Computed values

At the DFT (r2SCAN) level, tetragonal CoPtNi6 [P4/mmm, No. 123] shows a density of states within about 0.2 eV of the Fermi level of 1.169 states/eV per atom, a spin polarisation near the Fermi level of -72.95 % and a largest spin moment on one atom of 2.176 μB.
In experiments on unstrained Mo3Ga (A15, Pm-3n), the band gap is 0 eV (a metal, no gap). At the DFT (PBE) level, A15 Mo3Ga (uniaxial strain ε = +0.75% along [001]) shows a calculated band gap of 0.00 eV.
According to DFT (PBEsol), NaBiSSe [I41md] has a volume of 24.4 Å³ per atom.
According to DFT (PBEsol), B2 PdMn [Pm-3m, No. 221] has a net magnetic moment of 0.00 μB per atom.
At the DFT (PBE) level, monoclinic HfZrSn2S8 [C2/m, No. 12] (uniaxial strain ε = +0.5% along [010]) shows a volume of 24.3 Å³ per atom.
According to DFT-LDA, orthorhombic TiMo [Cmmm, No. 65] (uniaxial strain ε = +3% along [001]) has a calculated band gap of 0.00 eV.
According to DFT (r2SCAN), monoclinic LaSc4InN6 [C2/m, No. 12] has a volume of 12.9 Å³ per atom.
At the DFT (PBEsol) level, orthorhombic Pb2SnS2Te [Immm, No. 71] (-3% isotropic strain within the (001) plane) shows a lattice constant a of 4.119 Å, a lattice constant b of 5.867 Å, a lattice constant c of 13.04 Å, a density of 7.642 g/cm³, a mean distance to the nearest neighbour of 2.911 Å and a shortest distance from Sn to its first shell of neighbours of 2.878 Å.
According to DFT (PBEsol), tetragonal Ag2NiSn [P4/nmm, No. 129] has a density of states within about 0.2 eV of the Fermi level of 0.454 states/eV per atom.
At the PET-OMat-S (machine-learned potential) level, cubic LiPtInPb [F-43m, No. 216] shows a longitudinal speed of sound in a polycrystal of 2.643 km/s, a transverse speed of sound in a polycrystal of 0.982 km/s and an elastic Debye temperature of 122.4 K.
According to DFT (PBEsol), trigonal Cd2HgS2Se [P3m1, No. 156] has a formation energy of -0.44 eV per atom.
According to DFT (PBE), orthorhombic Hf2CoNi3Si4 [C222, No. 21] (-0.75% isotropic strain within the (100) plane) has a net magnetic moment of 0.09 μB per atom.